{"compound": "Sc2Rh5P2", "space_group": "No. 123", "system": "neutral scandium self-interstitial (Sc_{i}), 36-atom supercell, elemental reference states", "method": "optB88-vdW", "remark": "doubtful: it includes the strain energy of another functional's geometry", "ΔE_f [eV]": 3.61}
{"compound": "Sc2Cu4Ga3Al", "space_group": "No. 115", "system": "zinc dopant on a copper site (Zn_{Cu}) (site 1 of 3), 1-in-16 replacement", "method": "DFT-HSE06", "substitution energy E_sub [eV]": -0.13}
{"compound": "Ga7AlAs7Sb", "space_group": "No. 160", "system": "neutral antimony-on-gallium antisite (Sb_{Ga}) (site 3 of 7), 48-atom supercell, elemental reference states", "method": "DFT-PBEsol", "ΔE_f [eV]": 2.30}
{"compound": "Hf5Nb4C6", "space_group": "No. 1", "method": "DFT-PBEsol", "formation enthalpy [eV atom⁻¹]": -0.76}